DFT results

formula & case & functional & remark & quadrupole coupling C_Q of ⁶⁷Zn [MHz] & field-gradient asymmetry η \\
\hline
amorphous InGaZnO4 of low density (5.53 g/cm³) & Zn atom (neighbours O at 1.94, 1.94 and 2.09 Å; H at 1.62 Å; nearest metal Zn at 2.85 Å; 1.62 Å from the defect) at interstitial H (charge -1; as H on metal; nearest metals Zn at 1.6 Å, Zn at 1.7 Å, In at 3.2 Å, In at 3.4 Å and Zn at 3.4 Å) & r2SCAN meta-GGA & such values missed their lab check; a learned potential made the glass; usually not the lowest form at this charge & 38.1 & 0.29 \\